amorphous In-Zn-O with In:Zn = 1:1, In atom (bonded to 5 O; 3.19 Å from the defect) at an O vacancy (charge 0; the missing O was bonded to 2 In and 1 Zn; nearest metals Zn at 1.7 Å, In at 1.7 Å, In at 2.1 Å, In at 3.2 Å and In at 3.4 Å) / LAK on r²SCAN geometries (remark: such values missed their lab check, which had only other elements; a learned potential made the glass) / nuclear quadrupole interaction constant C_Q(¹¹⁵In): 267 MHz
bare amorphous InGaZnO4, B atom (bonded to 3 Cl, and to O of the surface) of intact adsorbed BCl3, coverage 0.86 per nm² / r²SCAN on r²SCAN+rVV10 geometries (remark: one small patch, and a learned potential made the glass; partly dissociated, with a bond stretched by over 18%; at best metastable, as a reacted form is lower) / Bader effective charge of boron in the ground state: 2.12 e / Q_Bader of B (final state, incl. core-hole charge): 1.04 e / screening electrons gained by the adsorbate with the core hole (Bader count, which overstates charge transfer): 0.48
clean (110) surface of molybdenum, C atom (in CO; bonded to O, and to 3 Mo of the surface; one of 2 alike) of the adsorbed product of the step Co(C5H5)(CO)* → Co(C5H5)* + CO* (earlier: CoCp(CO)2 dissociates at its bond to CO), coverage 0.89 × 10¹⁴ cm⁻² / RPBE ΔSCF on r²SCAN+rVV10 geometries (remark: its lab check passed, but had no case like this; the product may have lower forms) / C 1s core-electron binding energy (CEBE) from E_F on a scale anchored to one measured line: 284.54 eV
tetragonal HfO₄Si in I4₁/amd, P_{Si} defect, charge -2, spin 1/2, about C1 symmetry, nucleus: O with 1 Si at 1.66 Å and 2 Hf at 2.06 to 2.30 Å, 2.88 Å from the atom with the most spin / DD-PBE0 on HSE06 geometries (remark: this charge is never the stable one) / isotropic ¹⁷O HFCC: -13.7 MHz / anisotropic ¹⁷O hyperfine coupling constant b (A∥ = a + 2b): -2.02 MHz / quadrupolar coupling constant χ of oxygen-17: 3.24 MHz / Voronoi spin population of the atom: 0.016 electrons
N on O's site in amorphous In-Ga-Zn oxide (In:Ga:Zn = 3:2:1), at an O site originally bonded to Ga at 1.86 Å, Ga at 1.95 Å, In at 2.15 Å, Fermi level at the conduction band minimum, against ½N2 and ½O2 / DFT-r2SCAN (remark: a learned potential made the glass; not checked against measurements, and a related check on crystals missed; a single hole may be bound too weakly; one site in one model) / formation energy in charge state 0: 4.30 eV
the first transition state in the aqueous cleavage of the In-O bond of In(OH)2(H2O)-OSn(OH)3 (a cluster model of an oxide of In, Ga, Zn or Sn, such as IGZO or ITO) by HF with H3O⁺, 3 further explicit waters, etchant at 1 mol/L, its parts already together, a path on which the metal first binds the new group; at this point: In-F forms / ωB97M-V/SMD//B3LYP-D4 / Wiberg index of the scissile In–O bond to the leaving group: 0.40 / IAO charge on the central In atom: 1.65 e / IAO-derived partial atomic charge on the O being displaced: -0.86 e / In-F Wiberg bond order (forming bond): 0.09
amorphous Al2O3 with 7.2 OH per nm², carrying the product of Mo(C6H6)2 → Mo(C6H6)* + C6H6, H2 adsorbed, 1.11 nm² cell, gas at 10 Pa / transition-state theory on optB88-vdW//r²SCAN+rVV10 (remark: not checked against measurements; one patch of a glass that a learned potential made; the precursor's own reaction is doubtful; the slab has a lower form) / base-10 logarithm of the equilibrium fractional coverage of the intact adsorbate at 250 °C, without reactions: -8.4
orthorhombic (oIII, Pca2_1) Hf₀.₇₅Zr₀.₂₅O₂ with 4.69% of its oxygen sites left vacant without charge compensation, zero stress, single Hf₂₄Zr₈O₆₁ SQS, single domain, axis 1 ∥ long axis, axis 3 ∥ P (fluorite reference) / r²SCAN+rVV10 (remark: not checked against measurements) / C44: 92 GPa / C55: 92 GPa / C66: 132 GPa
OH-terminated amorphous SiO₂ (4.1 OH nm⁻²), reaction O-H* + SiMe3(NMe2) → O-SiMe3* + HNMe2 (SiMe3(NMe2) = (dimethylamino)trimethylsilane), 1.45 nm² of surface per supercell / r²SCAN+rVV10 (remark: one patch of a glass that a learned potential made; the slab has a lower form) / length of the new Si-O bond in the product: 1.68 Å
O in-diffusion at Al/Sc-terminated Al₃Sc(111), 1.1 O/nm², most stable surface site → most stable subsurface site within the top 2.15 Å / RPBE on rescaled rev-vdW-DF2 geometries (remark: not checked against measurements) / overall energy barrier without zero-point correction: 1.66 eV
SiCl₃CH₃ bound to the Si-terminated (210) face of TiSi (unit cell with b < c < a) / detailed balance with unit sticking on rev-vdW-DF2 (remark: this method missed its lab check on binding energies) / log10 of the thermal desorption rate constant k_des in s⁻¹ at 200 °C: 10.2 / log10 of the thermal desorption rate constant k_des in s⁻¹ at 300 °C: 11.2 / log10 of the thermal desorption rate constant k_des in s⁻¹ at 400 °C: 11.8
an extra Au atom in amorphous As2Se3, mean over cells' lowest sites / DFT-r2SCAN (remark: not checked against measurements; a learned potential made the glass; the guest binds to a flaw of the glass in some cells) / (-1/+1) transition level above the valence band: 0.65 eV
monoclinic HfO₂, Ti_{Hf}–Hᵢ, energetically preferred configuration in each charge state / DFT-HSE06 (remark: the pair may not be bound; the supercell may bias an open shell's anisotropy; it may have changed its form; not checked against measurements) / formation enthalpy change of the defect in charge state -2 with -2% equibiaxial strain in the (001) plane, Fermi energy at the valence-band edge: 154 meV
Ca-substituted perovskite SrTiO₃ (4 Ca on Sr sites per 8 formula units), one quasi-random cell, stress-free, space group Pmm2, pseudocubic axes a ≤ b ≤ c, single domain at 0 K and fixed strain / r²SCAN+rVV10 with PBEsol's Born charges and ε∞ (remark: this method missed its lab check; the perovskite cell's tilts and polarity may come from its cation order; a very soft mode makes the permittivity uncertain along one axis; the cell is polar, so this may be a frozen ferroelectric's response; omits the quantum motion that keeps real SrTiO3 non-polar) / Tr(ε_static)/3: 133 / ε_a(0): 119 / static permittivity ε_b: 244 / static permittivity ε_c: 37.4
adsorbed CHCHCHC on Ru(0001) with preadsorbed O at 9.8 atoms/nm², slab area 1.02 × 10⁻¹⁴ cm² per cell / r²SCAN+rVV10//rev-vdW-DF2 (remark: the same calculation in rev-vdW-DF2 missed its lab check on clean surfaces) / formation energy relative to CH₄(g) and H₂(g): 4.95 eV / adsorption energy relative to that on the clean surface (positive = destabilized): 1.60 eV
bixbyite In₂O₃, Ga_{In}–Fᵢ, charge -1, on the In site with 6 O at 2.18 Å, atom: F with 4 In at 2.19 to 2.56 Å and 6 O at 2.44 to 2.62 Å, part of the defect / DFT-r2SCAN / ground-state partial charge on fluorine from Bader analysis: -0.81 e
HfZrO4 in Cmmm, interstitial Al, with the pure elements as reservoirs / DFT-HSE06 (remark: a lower state may be missing; not checked against measurements) / defect formation energy E^f for a mid-gap Fermi level: -2.82 eV / thermodynamically stable charge state at E_F = E_VBM + E_g/2: 3 e / defect formation energy at the valence band maximum (q = +3): -10.79 eV / defect formation energy at the valence band maximum (q = +2): -5.88 eV
2H-MoS2 in P63/mmc, Mg on Mo's site / DFT-HSE06 (remark: this charge state isn't settled) / shortest Mg–S separation, defect charge -4: 2.46 Å / distance of the Mg atom from the lattice site, charge -4: 0.00 Å
TiN(111) covered by a complete O layer continuing the N sublattice, with H on one third of the O atoms, HfCl4 adsorbed on a full inhibitor layer of trimethoxy(propyl)silane (bound by Si(nPr)(OMe)3 + H* → SiC5H13O2* + CH4O; 1.8 per nm²), less one molecule per cell,, 1.62 nm² of surface per supercell / transition-state theory on r²SCAN+rVV10 (remark: not checked against measurements; with estimated vibrations) / Arrhenius activation energy E_a,des for desorption of the intact molecule, T = 250 °C: 1.65 eV / log10 of the pre-exponential factor for molecular desorption in s⁻¹ at 250 °C: 18.7 / base-10 logarithm of the rate constant for desorption of the intact molecule in s⁻¹ at 150 °C: -0.9 / base-10 logarithm of the rate constant for desorption of the intact molecule in s⁻¹ at 250 °C: 2.8 / base-10 logarithm of the rate constant for desorption of the intact molecule in s⁻¹ at 350 °C: 5.4
the gas-phase reaction Sb(NEt2)3 → Sb(NHEt)(NEt2)2 + C2H4 / transition-state theory on CCSD(T)//PBE0-D3(BJ) (remark: not checked against measurements) / log10(k∞/s⁻¹) at 200 °C: -15.6 / log10(k∞/s⁻¹) at 300 °C: -10.5 / log10(k∞/s⁻¹) at 400 °C: -7.0
Al in Fm-3m, Mn-O pair (Mn on Al's site and interstitial O), 108-site supercell, 3.41 Å apart, sharing 2 host neighbours, O beside 4 Al / DFT-r2SCAN / change in relaxation volume upon pair formation: 0.5 Å^3 / maximum host-atom displacement: 0.17 Å / net Bader charge of manganese: -0.39 e / closest Mn-Al contact: 2.75 Å / distance of the manganese atom from its nominal lattice position: 0.05 Å / net Bader charge of oxygen: -1.86 e
gas-phase dissociative electron attachment e⁻ + SnMe2F2 → SnMeF2 + CH3⁻ / ωB97M-V//ωB97X-D3(BJ) (remark: not checked against measurements) / thermodynamic threshold energy at 0 K: 2.90 eV
β-Si₃N₄(0001) with NH₂ and NH coverages of 6.0 and 6.0 nm⁻², band of the antisymmetric N-H stretch of hydrogen-bonded NH2 bonded to Si (one mode per cell) at the reacting site after the step N-H* + MoF6 → N-MoF5* + HF, computational cell 1.5 nm² in area / DFT-PBEsol (remark: not checked against measurements; the product may have lower forms) / infrared band strength per cell for out-of-plane polarisation: 18 km/mol
bare cobalt(0001), bis(cyclopentadienyl)cobalt adsorbed on a full inhibitor layer of (dimethylamino)trimethylsilane (bound by SiMe3(NMe2) → SiC5H14N* + ½ H2; 2.0 per nm²), 1.47 nm² slab cell, gas phase at 10 Pa / transition-state theory on optB88-vdW//r²SCAN+rVV10 (remark: not checked against measurements; its electronic state is in doubt; with estimated vibrations) / base-10 logarithm of the equilibrium fractional coverage of the intact adsorbate at 250 °C, without reactions: -4.8
Rh in Fm-3m, (111) surface, unreconstructed / RPBE on rescaled PBEsol geometries (remark: not checked against measurements) / specific surface energy: 1.82 J m-2
gaseous SiCl3(OPh), name: trichloro(phenoxy)silane / ωB97M-V without VV10//ωB97X-D3(BJ) (remark: not checked against measurements) / average static electronic dipole polarizability: 19.9 Å^3
pristine GaN(101̄0) after adsorption of 1.0 HCl/nm², periodic surface cell, 0.99 nm² in area / HSE06//r²SCAN+rVV10 / surface-modification-induced change in vacuum level relative to the electrostatic potential at the slab center: 0.50 eV
gas-phase dissociative ionization e⁻ + FeCpH(CO)2 → FeCpH(CO)⁺ (rearranged) + CO + 2 e⁻ / PBE0-D3(BJ)//ωB97X-D3(BJ) (remark: not checked against measurements) / thermodynamic threshold energy at 0 K: 8.58 eV
orthorhombic Ru₂Si in Pnma, 0.2 atomic percent excess silicon / r²SCAN + dilute-defect thermodynamics (remark: this method missed its lab check on diffusion in compounds; a lower path may exist) / total effective activation energy Q_a for diffusion parallel to the a axis by the Ru antisite/vacancy defect pair at 300 °C, sum of formation and migration terms: 8.70 eV / total effective activation energy Q_a for diffusion parallel to the a axis by the Si antisite/vacancy defect pair at 300 °C, sum of formation and migration terms: 2.32 eV / effective E_a of diffusion by the divacancy mechanism at 300 °C, a direction, sum of formation and migration energies: 5.96 eV / effective diffusion activation energy E_a at 300 °C, Ru self-interstitial mechanism, a direction, sum of formation and migration energies: 5.13 eV / effective diffusion activation energy E_a at 300 °C, Si self-interstitial mechanism, a direction, sum of formation and migration energies: 3.28 eV
PCl₃ on a clean silicon (100) surface, p(2×2) reconstruction with asymmetric (buckled) dimers, coverage 0.85 per nm², reacted: split into P (on Si) and 3 × Cl (on Si), 3 P-Cl bonds opened / r²SCAN+rVV10 (remark: this method missed its lab check; other products may be lower) / reactive adsorption energy E_ads vs. gas-phase adsorbate (more negative = stronger binding): -5.36 eV
gas-phase formation of RhHF₅ and SiHCl₂F from RhF₆ and SiH₂Cl₂ via ligand exchange / CCSD(T)//ωB97X-D3(BJ) (remark: not checked against measurements; a large T1 diagnostic; a species has a lower, rearranged form) / ΔH_rxn at 298 K: -190.8 kJ/mol
short-circuited Pt(111)/wurtzite Al₀.₆₇Sc₀.₃₃N(0001)/Pt(111) capacitor, 8 cation planes thick, ordered alloy with zigzag chains of the rarer cation, fcc Pt strained to fit the film, single domain, with 1 N added for each outermost cation at its top interface, polarized away from the top interface, at the interface that the polarization points away from / r²SCAN+rVV10 (remark: not checked against measurements; an interface reacted) / number of contacts per unit area between film N and electrode Pt atoms: 10.9 per nm² / shortest N(film)–Pt(electrode) distance: 1.93 Å / average N–Pt contact length (N in the film, Pt in the electrode): 2.00 Å